MnNiAl₂ [P4/mmm, tetragonal], (101)-oriented surface; r²SCAN; WF: 4.28 eV
Nb₂AlB₆ [P6/mmm, hexagonal], (101̄1)-oriented surface; r²SCAN; WF: 4.44 eV